Calculated properties

formula & case & functional & remark & core-level Si 2p3/2 binding energy (from the vacuum level of the adsorbate-free surface, calibrated to one measured line) [eV] & core-level Si 2p3/2 binding-energy shift (relative to the substrate's own line) [eV] & initial-state part of the Si 2p3/2 shift (relative to the substrate's own line) [eV] & final-state (screening) part of the Si 2p3/2 shift (relative to the substrate's own line) [eV] \\
\hline
Si(100)-(2×1), with one H on each dimer atom & Si atom (in Cl5Si2; bonded to 3 Cl and Si) of the adsorbed product of the step Si-H* + Si2Cl6 → Si-Si(SiCl3)Cl2* + HCl (SiCl3 = trichlorosilyl), coverage 0.85 per nm² & r2SCAN ΔSCF on r2SCAN+rVV10 geometries & its lab check passed, but had no case like this; the product may have lower forms & 107.45 & 3.60 & 2.36 & 1.24 \\